Calculations on chromium(II) sulfide (space group P6₃/mmc) (lattice fixed to that of CrSe) with DFT-LDA yield a net spin moment of 1.5 μB per atom.

With rev-vdW-DF2, we obtain for SSe₅VZr₂ (space group P3m1) a net spin moment of 0.1 μB per atom.